Simulation summary

Compound, Symmetry, Functional, Net moment [μB/atom]
NbCl, P6_3/m, r2SCAN+rVV10, 0.00